[HSE] tetragonal Zn2OSe (I-42d, no. 122): ΔHf = -1.10 eV atom⁻¹
[r²SCAN] cubic Nd3In2Al3O12 (Ia-3d, no. 230): ΔHf = -3.14 eV atom⁻¹
[r²SCAN] tetragonal MgBeO2 (I-42d, no. 122): ΔHf = -2.83 eV atom⁻¹
[r²SCAN] trigonal TiRe5O18 (P-3m1, no. 164): ΔHf = -1.89 eV atom⁻¹
[HSE] kesterite Cu2ZnSiS4: ΔHf = -0.70 eV atom⁻¹
[r²SCAN] tetragonal ordered Sn0.125Ge0.75Si0.125 (I-42m, no. 121): ΔHf = 0.03 eV atom⁻¹
[HSE] CsGaSCl2 (Immm): ΔHf = -1.49 eV atom⁻¹
[r²SCAN] monoclinic TlBiO2 (P2/c, no. 13): ΔHf = -1.05 eV atom⁻¹
[r2SCAN+rVV10] cubic SbS2 (Fd-3m, no. 227): ΔHf = -0.15 eV atom⁻¹
[r2SCAN+rVV10] rhombohedral Sb2Te2S (R-3m, no. 166): ΔHf = -0.19 eV atom⁻¹
[HSE] monoclinic CsInWO4Br2 (C2/m, no. 12): ΔHf = -1.86 eV atom⁻¹
[r2SCAN+U] monoclinic FeSbO4 (P21/c, no. 14): ΔHf = -1.70 eV atom⁻¹
[r²SCAN] Ta5Sb4 (I4/m): ΔHf = -0.21 eV atom⁻¹
[r²SCAN] trigonal Fe4GaGeTe3 (P-3m1, no. 164): ΔHf = -0.14 eV atom⁻¹
[r²SCAN] monoclinic Ti2MnNi3Sb3 (C2, no. 5): ΔHf = -0.55 eV atom⁻¹
[HSE] Hg2WO4 (Pc): ΔHf = -1.32 eV atom⁻¹; vs experiment: Hg2WO4 (phase not stated): formation enthalpy -1.42 eV/atom (298 K)